Calculated properties

CaHfO3 (space group Pm-3m), on the lattice of SrHfO3
functional: GGA-PBE
lowest optical phonon at the zone centre (negative if imaginary): -156.9 cm⁻¹
mean electronic relative permittivity: 4.432
long-wavelength refractive index (mean over directions): 2.105
birefringence (extraordinary less ordinary index): 0.000

tetragonal HgCdZn2S4 (space group P-42m)
functional: Stillinger-Weber (force field)
lowest optical phonon at the zone centre (negative if imaginary): 95.16 cm⁻¹

Heusler InCu2La, -4.5% uniaxial strain along [111]
functional: PET-OMat-S (machine-learned potential)
lowest optical phonon at the zone centre (negative if imaginary): 71.41 cm⁻¹

orthorhombic IrSeTe (space group Pmn2_1)
functional: PET-MAD-S 1.6 (machine-learned potential)
lowest optical phonon at the zone centre (negative if imaginary): 85.52 cm⁻¹

InGaAlP3 (space group P3m1)
functional: GGA-PBEsol
lowest optical phonon at the zone centre (negative if imaginary): 56.78 cm⁻¹

orthorhombic TaTi (space group Cmmm)
functional: GGA-PBE
lowest optical phonon at the zone centre (negative if imaginary): -31.70 cm⁻¹

cubic Al4VHgSe8 (space group F-43m)
functional: PET-OMat-S (machine-learned potential)
lowest optical phonon at the zone centre (negative if imaginary): 53.98 cm⁻¹

Co3NiGeSi3 (space group Pm)
functional: PET-OMat-S (machine-learned potential)
lowest optical phonon at the zone centre (negative if imaginary): 142.0 cm⁻¹

tetragonal CoPt2Fe (space group P4/mmm)
functional: PET-OMat-S (machine-learned potential)
lowest optical phonon at the zone centre (negative if imaginary): 107.1 cm⁻¹

orthorhombic PbGeSTe (space group Pmm2)
functional: GGA-PBEsol
lowest optical phonon at the zone centre (negative if imaginary): -164.1 cm⁻¹

NaHF2 (space group R-3m), -2.4% uniaxial strain along [0001]
functional: GGA-PBEsol
lowest optical phonon at the zone centre (negative if imaginary): 155.3 cm⁻¹
mean electronic relative permittivity: 1.723

tetragonal Co2NiNb (space group P4/mmm)
functional: PET-OMat-S (machine-learned potential)
lowest optical phonon at the zone centre (negative if imaginary): 168.4 cm⁻¹